Formula; Symmetry; Method; Result
BaLa2CoO5; No. 71; r2SCAN+U; "shortest Co–O bond length 1.93 Å; shortest La–O bond length 2.41 Å; shortest Ba–O bond length 3.02 Å"
Na2CePaS4; No. 10; r2SCAN; ΔHf -1.88 eV atom⁻¹